DFT results

Compound, Space group, System, Method, Frequency of the lowest Γ-point optical mode (negative values denote imaginary frequencies) [cm-1]
monoclinic In2Ga2AsP2Sb, No. 3, "(100) biaxial strain, ε = +1%", DFT (r2SCAN), 58.69